Simulation summary

## Pt2ZrMg3 in Pmc2_1, neutral Mg monovacancy (next to 8 Mg, 5 Pt and 2 Zr), supercell size: 24 atoms
r2SCAN+D3(BJ)-ATM results
DOS near EF (about ±0.4 eV): 0.499 states/eV per atom

## Pt2KCsO4 in Amm2, (010) surface, 5.1 Å thin film
r2SCAN results
mean nearest-neighbour distance: 2.148 Å
slab thickness between the outermost nuclei: 3.602 Å
minimum nearest-neighbour distance: 1.956 Å

## Hf4SnSe9Te in Cm, neutral Sn-on-Hf antisite (site 1 of 4), 30-atom cell
optB88-vdW results
calculated HOMO-LUMO gap: 0.000 eV

## ZnHgBe2SeTe3 in Pmm2
HSE06 results
energy relative to the composition-weighted average of Hg3ZnSeTe3 and Be3ZnSeTe3 in their Pmm2 forms: 25.39 meV/atom

## PbTe3 in P4/nmm, (100) surface, 8.9 Å thin film
optPBE-vdW results
remark: doubtful
DOS near EF (about ±0.2 eV): 0.463 states/eV per atom

## Sn2GeTe3Se in Cm
HISS+SOC results
calculated energy gap: 0.00 eV

## BiCuO3 in P2_1/c, (001) surface, 4.2 Å thin film
HSE06 results
E_vac − E_VBM: 6.47 eV

## MgCaP2Se6 in R3, 2D slab, 3-layer stack
r2SCAN+rVV10 results
E_vac − E_VBM: 6.50 eV